Calculated properties

When the gas-phase reaction CH3CH2SH + cyclo[NHSiH2NHSiH2] → CH3CH2SSiH2NHSiH2NH2 (second reactant: a molecular model of a silazane ring of two Si; surface modeled: silicon nitride) is calculated with ωB97X-D3(BJ), the separation in the product of the hydrogen and sulfur atoms whose bond was cleaved is 3.37 Å, the MBO(H···S) for the cleaved bond in the product is 0.00, the distance between the newly bonded H and N atoms in the product is 1.01 Å, the MBO of the newly formed H–N bond in the product is 0.95, the distance between the newly bonded Si and S atoms in the product is 2.12 Å and the MBO of the newly formed Si–S bond in the product is 1.13.
When the gas-phase reaction CH3CH2SH + Si(OCH3)(OSiH3)3 → Si(OH)(OSiH3)3 + CH3CH2SCH3 (second reactant: a molecular model of a methoxy group; surface modeled: silica) is calculated with ωB97X-D3(BJ), the length of the reacting H–S bond in the first reactant is 1.34 Å, the Mayer bond order of the reacting H-S bond in the first reactant is 0.97, the length of the carbon–oxygen bond that reacts in the second reactant is 1.42 Å, the BO_Mayer(C–O) of the reacting bond in reactant 2 is 0.87 and the Hirshfeld charge on C in the second reactant is -0.02 e.
We ran ωB97X-D3(BJ) on the gas-phase reaction CH3CH2SH + Si(NH2)(OSiH3)3 → NH3 + Si(OSiH3)3(SCH2CH3) (second reactant: a molecular model of an amino group on oxide; surface modeled: silicon oxynitride) and found that its length of the reacting H–S bond in the first reactant is 1.34 Å, its Mayer bond order of the reacting H-S bond in the first reactant is 0.97, its length of the silicon–nitrogen bond that reacts in the second reactant is 1.70 Å, its BO_Mayer(Si–N) of the reacting bond in reactant 2 is 1.31 and its Hirshfeld stockholder charge on the Si atom where the second reactant reacts is 0.58 e.
When the gas-phase reaction CH3CH2SH + cyclo[CH2SiH2CH2SiH2] → CH3CH2SSiH2CH2SiH2CH3 (second reactant: a molecular model of a carbosilane ring of two Si; surface modeled: a low-k organosilicate) is calculated with ωB97X-D3(BJ), the separation in the product of the hydrogen and sulfur atoms whose bond was cleaved is 4.80 Å, the MBO(H···S) for the cleaved bond in the product is 0.00, the distance between the newly bonded H and C atoms in the product is 1.10 Å, the MBO of the newly formed H–C bond in the product is 0.93, the distance between the newly bonded Si and S atoms in the product is 2.13 Å and the MBO of the newly formed Si–S bond in the product is 1.12.